Compound, Symmetry, System, Theory, Remark, Enthalpy of formation [eV atom⁻¹], experimental value
CdMg2O3, "Immm, #71", -, MACE-MPA-0 (machine-learned potential), -, -2.20, -
Al6As5P, "Cm, #8", -, optB88-vdW, doubtful: it includes the strain energy of another functional's geometry, -0.64, -
yellow thallium(I) iodide, -, -, PET-OMat-S (machine-learned potential), doubtful: it includes the strain energy of another functional's geometry, -0.76, formation enthalpy = -123.8 kJ/mol (298 K)
Sc3In5BAl3N12, "P31m, #157", -, BLYP, doubtful: it includes the strain energy of another functional's geometry, -0.88, -
TiMg2GeO6, "R3, #146", -, DFT (r2SCAN), doubtful: it includes the strain energy of another functional's geometry, -2.82, -
NiCoMg4, "C222, #21", -, MACE-MPA-0 (machine-learned potential), -, -0.05, -
Al3PdNi2Y3, "P-6, #174", -, DFT-PBE, -, -0.71, -
Ti2CN, R-3m, -, PET-OMAD-S (machine-learned potential), -, -1.50, -
GaSc3O6, "R3, #146", -, SevenNet-0 (machine-learned potential), -, -3.12, -
WMo3Cr4N8, "P-3m1, #164", -, DFT-PBEsol, doubtful, -0.63, -
Si4Sn3Ge, P-43m, -, DFT (r2SCAN), -, 0.14, -
TiHfS4, "Pc, #7", -, PET-OMAD-S (machine-learned potential), -, -1.39, -
NiCoFe2, "Imm2, #44", -, PET-OMat-S (machine-learned potential), -, 0.04, -
Sb4Se3S3, "Cm, #8", -, PBEsol+D3, -, -0.34, -
AlGaPSb, "P2221, #17", -, DFT-PBEsol, -, -0.24, -
PtHfSe3Te, "Pm, #6", -, r2SCAN+rVV10, -, -0.84, -
Cu2Ag2Rh3Co, "P1, #1", -, DFT-PBEsol, -, 0.22, -
CuSnO2, "Cm, #8", "two-dimensional (2D) nanosheet, layer number N = 1", MACE-MPA-0 (machine-learned potential), doubtful: it includes the strain energy of another functional's geometry, -0.91, -
Ga2AlIn3P4As2, Cm, -, DFT (r2SCAN), -, -0.44, -
SiGe3O8, "P2, #3", -, DFT-PBEsol, -, -2.00, -
Mg2CdZnS4, Pm, -, DFT (LDA), -, -1.13, -
Ba4TeSe3, "Pm-3m, #221", -, MACE-MPA-0+D3(BJ) (machine-learned potential), -, -1.99, -
CaPbHf2O6, Pmm2, -, BLYP, -, -3.13, -
BiLi9Sb2, "Immm, #71", -, SevenNet-l3i5+D3(BJ) (machine-learned potential), -, -0.66, -